First-principles data

* cubic Sn<sub>2</sub>Ir in No. 225, r2SCAN-optimized geometry: LAK ρ₀λ figure of merit in the constant-mean-free-path approximation 12.6 ×10⁻¹⁶ Ω m²
* a-Ga-Zn-O (cation ratio Ga:Zn = 1:5), O atom (bonded to 1 Ga and 3 Zn; 3.37 Å from the defect) at interstitial H (charge -1; as H on metal; nearest metals Zn at 1.6 Å, Zn at 2.7 Å, Zn at 2.8 Å, Zn at 3.0 Å and Zn at 3.2 Å): DFT-r2SCAN (remark: such values missed their lab check; a learned potential made the glass; usually not the lowest form at this charge; includes a lasting rearrangement of the glass) oxygen-17 quadrupolar coupling C_Q -2.76 MHz, quadrupole asymmetry parameter η 0.20
* amorphous SiBCN with 8 at.% H (Si<sub>28</sub>B<sub>24</sub>N<sub>54</sub>C<sub>8</sub>H<sub>10</sub> model), one HF molecule, one cell's bottleneck, ring composition 5 Si, 4 B, 1 C, 8 N, center 1.73 Å from the nearest unperturbed host atom, shortest guest–host distance 1.79 Å (F–H): r²SCAN+rVV10 (remark: the glass is a bond-switching model; for the intact gas, which may also react with the glass) jump length across the barrier 2.5 Å, maximum net host-atom displacement Δr<sub>max</sub> for the jump 0.3 Å, single-hop migration barrier from the shallower site (coarser settings) 0.21 eV, energy barrier for that single jump from its lower-energy side at coarser settings 0.21 eV
* crystalline Si<sub>3</sub>Ge (P-4m2) with 2.5×10²⁰ cm⁻³ of B impurities at 2.08% Ge-site occupancy, ordered alloy supercell, periodic charge-neutral doping, pristine r2SCAN lattice constants, SOC not included: DFT-r2SCAN (remark: not checked against measurements) Fermi level depth below the valence band maximum (undoped host, rigid-band approximation, same hole concentration) 0.147 eV, density of states at the Fermi energy for a rigid-band model of the pristine host with equal hole density 2.9e+21 per eV per cm³
* reaction 1/2 [RhCl(PF3)2]2(g) + 1/2 H2O(g) → Rh(s) + 2 PF3(g) + 1/4 O2(g) + HCl(g): rev-vdW-DF2 (remark: this method missed its lab check, putting depositions too far uphill) ΔE<sub>el</sub> for the reaction 2.27 eV, free energy of reaction, ΔG<sub>r</sub>, at 200 °C and a partial pressure of 1 bar for each gas 0.37 eV, free energy of reaction, ΔG<sub>r</sub>, at 300 °C and a partial pressure of 1 bar for each gas 0.02 eV, free energy of reaction, ΔG<sub>r</sub>, at 400 °C and a partial pressure of 1 bar for each gas -0.32 eV
* gas-phase dissociative ionization e⁻ + CH2NHMe → MeN=CH2⁺ + H + 2 e⁻, parent molecule: methylaminomethyl radical: CCSD(T)//ωB97X-D3(BJ) (remark: not checked against measurements) E<sub>th</sub> (thermochemical, 0 K) 10.53 eV
* rock salt zirconium carbide, r2SCAN-optimized geometry: PBEsol + Boltzmann transport with a constant mean free path (remark: not checked against measurements) transverse orbital magnetoresistance ratio averaged over three axes for field times mean free path of 100 T nm 1.9 %, transverse orbital magnetoresistance ratio averaged over three axes for field times mean free path of 1000 T nm 77 %, orbital LMR at B × MFP = 100 T nm (mean of three axes) 0.29 %, orbital LMR at B × MFP = 1000 T nm (mean of three axes) 4.2 %
* unimolecular decomposition of the free SnClBr cation to Br + SnCl⁺: ωB97M-V//ωB97X-D3(BJ) (remark: not checked against measurements) E<sub>diss</sub> at 0 K 0.74 eV
* atomic O adsorbed on chlorinated rutile TiO2(110), with 2.6 terminal Cl and 2.6 bridging Cl per nm², 0.87 adsorbates per nm²: r²SCAN+rVV10 (remark: a bond of the surface opens) Bader charge on the adsorbate (net, positive for electron loss) -1.02 e, vacuum level shift upon adsorption -0.42 eV, unsigned net spin moment of the adsorbate by Hirshfeld population analysis 0.00 μ_B
* wurtzite GaN with Ca on 16.7% of the cation sites and Ti on 16.7% of the cation sites, stress-free, one quasi-random Ga32Ca8Ti8N48 cell, single domain: DFT-PBEsol (remark: not checked against measurements) e<sub>33</sub> 1.15 C/m², e<sub>31</sub> -0.47 C/m², e<sub>15</sub> -0.27 C/m², e<sub>31</sub>,eff of a substrate-clamped thin film -1.00 C/m²
* germanium, Pt at a substitutional site (Pt<sub>Ge</sub>), neutral, defect concentration 1 × 10²⁰ cm⁻³: PBEsol (partly with r²SCAN force constants) + T-matrix and Boltzmann transport (remark: the same calculation in r2SCAN missed its lab check; rough, as its electronic state depends on the k-points; the host's gap nearly or wholly closes in this functional; rough, as an atom is too loosely held to be harmonic; the force constants are rough) mean phonon-defect scattering rate at 0.5 THz (mass perturbation only) 0.044 ns⁻¹, mean phonon-defect scattering rate at 1 THz (mass perturbation only) 1.2 ns⁻¹, mean phonon-defect scattering rate at 1.5 THz (mass perturbation only) 32 ns⁻¹, mean phonon-defect scattering rate at 2 THz (mass perturbation only) 42 ns⁻¹, mean phonon-defect scattering rate at 3 THz (mass perturbation only) 21 ns⁻¹, mean phonon-defect scattering rate at 4 THz (mass perturbation only) 15 ns⁻¹
* zinc-blende GaSb in F-43m, Te on Sb's site, charge +1: DFT-PBEsol (remark: the host's gap nearly or wholly closes in this functional) isotropic on-site force constant of Te 6.3 eV/Å²
* wurtzite-structure (B4) CoO(0001) with 5.7 bridging OH per nm², standing in for the native oxide of cobalt, reaction OH* + aniline → NHPh* + H2O, 1.40 nm² supercell: r²SCAN+rVV10 zero-point energy correction to the transition-state energy relative to the separated reactants -0.04 eV
* gaseous SiFClI2⁻, doublet, anion of: chlorofluorodiiodosilane: ωB97X-D3(BJ) Si–F interatomic distance 1.620 Å, Si–Cl interatomic distance 2.107 Å, central atom–ligand distance d(Si–I) 2.649 Å, ∠Cl–Si–F 102 deg, ∠Cl–Si–I 101 deg, ∠F–Si–I 97 deg
* pristine Cu(111), methoxo(methyl)bis(methylcyclopentadienyl)hafnium adsorbed on a full inhibitor layer of ethanol (bound by EtOH → C2H5O* + ½ H2; 4.7 per nm²), 1.48 nm² supercell: r²SCAN+rVV10 (remark: not checked against measurements) E<sub>ads</sub> of the molecule (negative = bound) -0.64 eV
* gas-phase reaction e + SnI<sub>2</sub> → SnI + I⁺ + 2e: PBE0-D3(BJ)//ωB97X-D3(BJ) (remark: not checked against measurements) E<sub>th</sub> (thermochemical, 0 K) 13.05 eV